When SnGeO₃ in C2/m, No. 12 (biaxial ε_∥ = +1.5%, (001) plane) is calculated with PET-OMat-S+D3(BJ) (machine-learned potential), the V/N is 13.9 A^3/atom.
We ran PET-OMat-S (machine-learned potential) on Mg₂ZnN₂ in I4/mmm, No. 139 and found that its E_form is -0.52 eV atom⁻¹.
We ran PET-OMat-S (machine-learned potential) on In₂ScAlAs₄ in P3m1, No. 156 (remark: without LO-TO splitting) and found that its top zone-centre optical mode is 321 cm-1.
We ran DFT (PBEsol) on InAlSb₂ in R3m, No. 160 (biaxial ε_∥ = +0.75%, (0001) plane) and found that its direction-averaged hole mass m_h (harmonic mean) is 0.064 mₑ, its strain-induced change in total energy is 1.099 meV atom⁻¹ and its mean in-plane stress (negative in compression) is 0.736 GPa.